HISS predicts that V_O + F near the interface of a-Al₂O₃ on bixbyite In₂O₃(001) (at a depth of 0.1 Å in amorphous Al₂O₃ from interface 1) (remark: one site in one model; shallow levels aren't counted) has a stable defect charge q over the entire band gap of bixbyite-type In₂O₃ of 1 e.